First-principles data

According to r2SCAN+rVV10, a Cl adatom on Ag(110) has a d_min(adatom–Ag) at the lowest-energy adsorption site of 2.78 angstrom, an adatom height at the lowest-energy site, relative to the outermost atom of the clean surface of 1.46 angstrom, a Bader partial charge at the energetically preferred site of -0.60 e and an adatom spin moment magnitude (Hirshfeld) at the preferred adsorption site of 0.00 μB.